Computed values

We ran r²SCAN+rVV10 on CuInF₆ [#12] and found that its mean Bader basin volume (Cu) is 7.0 Å³, its mean Bader basin volume (In) is 11.3 Å³ and its mean Bader basin volume (F) is 13.3 Å³. We ran r²SCAN+rVV10 on CuSe₂Br [#14] and found that its hole mass (at 5° from a) is 0.92 m_e, its hole mass (along b) is 1.6 m_e and its hole mass (at 5° from the normal to the ab plane) is 7.2 m_e.